| compound | space group | system | theory | remark | result |
|---|---|---|---|---|---|
| Zr₅FeZn₄ (110) surface | P4/mmm | 9.2 Å film | DFT-r2SCAN | - | DOS within ~0.2 eV of EF 0.568 states/eV per atom; degree of spin polarisation around EF -7.51 %; maximum site-projected spin moment 2.197 μ_B |
| WFePt₂ (110) surface | P4/mmm | 5.8 Å film | DFT-HSE06 | - | DOS within ~0.2 eV of EF 0.393 states/eV per atom; degree of spin polarisation around EF -21.71 %; maximum site-projected spin moment 3.556 μ_B |
| CaNiSi2 | P63/mmc | (11-20) surface, 5.8 Å film | DFT-r2SCAN | doubtful | DOS within ~0.2 eV of EF 0.577 states/eV per atom |
| Pd3CuZn | Cmcm | - | r2SCAN+SOC | doubtful | DOS within ~0.2 eV of EF 0.386 states/eV per atom |
| Mg₄PtCu (100) surface | I422 | 12.8 Å film | v2-sregTM | doubtful | DOS within ~0.2 eV of EF 0.353 states/eV per atom |
| PdAg₈ (110) surface | I4/mmm | 12.1 Å film | DFT-PBEsol | - | DOS within ~0.2 eV of EF 0.243 states/eV per atom |
| Zr2Ni3CuGa2 | P3m1 | (11-20) surface, 6.1 Å film | DFT-HSE06 | - | DOS within ~0.2 eV of EF 0.613 states/eV per atom |
| InBi (112̄0) surface | P6̄m2 | 5.1 Å film | AM05 | doubtful | DOS within ~0.2 eV of EF 0.545 states/eV per atom |
| ScAu | - | thin (110)-oriented layer, about 14 Å thick, with Mn for the outermost Sc | optB88-vdW | - | DOS within ~0.2 eV of EF 0.726 states/eV per atom; degree of spin polarisation around EF -18.54 %; maximum site-projected spin moment 4.161 μ_B |
| Ta₅Rh₄Pd (101) surface | P4/mmm | 8.4 Å film | DFT-HSE06 | - | DOS within ~0.2 eV of EF 0.559 states/eV per atom |
| Y₅Ir₄Ni (101) surface | P4/mmm | 9.8 Å film | DFT-PBEsol | - | DOS within ~0.2 eV of EF 0.660 states/eV per atom |
| Co₃Ni | Pmmn | - | DFT-HSE06 | doubtful: the cells may be in different spin or electronic states, so their differences needn't come from the stated change | DOS within ~0.2 eV of EF 0.378 states/eV per atom; degree of spin polarisation around EF -49.58 %; maximum site-projected spin moment 2.062 μ_B |
| Y₄NbN₅ (110) surface | I4 | 10.6 Å film | r2SCAN+SOC | - | DOS within ~0.2 eV of EF 0.353 states/eV per atom |
| Sc₄ZrPd₅ (110) surface | P4/mmm | 9.1 Å film | BLYP | - | DOS within ~0.2 eV of EF 0.795 states/eV per atom |
| YPd₂Ge₂ | I4/mmm | - | optB88-vdW | - | DOS within ~0.2 eV of EF 0.501 states/eV per atom |
| Sr3MgIn2 | P4/mmm | - | DFT-r2SCAN | doubtful | DOS within ~0.2 eV of EF 0.668 states/eV per atom |
| Hf₂Ta₃ (001) surface | C2/m | 14.5 Å film | DFT-r2SCAN | - | DOS within ~0.2 eV of EF 1.119 states/eV per atom |
| Hf₅AlPb₂ | - | thin (101)-oriented layer, about 7 Å thick | DFT-HSE06 | - | DOS within ~0.2 eV of EF 0.492 states/eV per atom |
| GdCu₂In | Fm3̄m | - | DFT-r2SCAN | - | DOS within ~0.2 eV of EF 0.329 states/eV per atom; mean magnitude of the group velocity on the Fermi surface 7.023 10⁵ m/s; degree of spin polarisation around EF -17.21 %; maximum site-projected spin moment 6.823 μ_B |
| SrLa2 | P-3m1 | (10-11) surface, 15.5 Å film | DFT-HSE06 | - | DOS within ~0.2 eV of EF 1.252 states/eV per atom |
| Zr₄AuGaN₂ | P6̄m2 | - | BEEF-vdW | - | DOS within ~0.2 eV of EF 0.513 states/eV per atom |
| Ca₂RhAl (112̄0) surface | R3m | 8.4 Å film | DFT-r2SCAN | doubtful | DOS within ~0.2 eV of EF 0.622 states/eV per atom |
| NiCu4 | - | (110) film, about 8 Å thick ({210} on the underlying cubic axes), with Ir for the outermost Cu | DFT-r2SCAN | - | DOS within ~0.2 eV of EF 0.824 states/eV per atom; degree of spin polarisation around EF -52.87 %; maximum site-projected spin moment 0.934 μ_B |
| Ag₄Cu (101) surface | P4/nmm | 11.3 Å film | GAM | - | DOS within ~0.2 eV of EF 0.268 states/eV per atom |
| Ru₃Ir (112̄0) surface | P6̄m2 | 5.4 Å film | DFT-HSE06 | - | DOS within ~0.2 eV of EF 0.983 states/eV per atom |
| Pt₅Ni₄ | - | thin (001)-oriented layer, about 8 Å thick ({210} on the underlying cubic axes) | DFT-HSE06 | - | DOS within ~0.2 eV of EF 0.386 states/eV per atom; degree of spin polarisation around EF -27.78 %; maximum site-projected spin moment 1.325 μ_B |
| RhNiAl₂ | - | thin (110)-oriented layer, about 12 Å thick, with Co for the outermost Al | DFT-HSE06 | - | DOS within ~0.2 eV of EF 0.241 states/eV per atom; degree of spin polarisation around EF 28.42 %; maximum site-projected spin moment 2.442 μ_B |
| PdAu₄In | - | thin (100)-oriented layer, about 9 Å thick (on the ordered crystal's own axes) | DFT-r2SCAN | doubtful | DOS within ~0.2 eV of EF 0.484 states/eV per atom |
| BaGa₂Si₂ | Cmcm | - | DFT-PBEsol | - | DOS within ~0.2 eV of EF 0.178 states/eV per atom |
| Y₆Au₅Sn (010) surface | Cmmm | 7.6 Å film | vdW-DF2 | - | DOS within ~0.2 eV of EF 0.828 states/eV per atom |
| TiVMoPt (110) surface | F4̄3m | 6.5 Å film | MS0 | - | DOS within ~0.2 eV of EF 0.964 states/eV per atom |
| HfTi₂C | Cmmm | - | DFT (LDA) | - | DOS within ~0.2 eV of EF 0.836 states/eV per atom; mean magnitude of the group velocity on the Fermi surface 2.766 10⁵ m/s |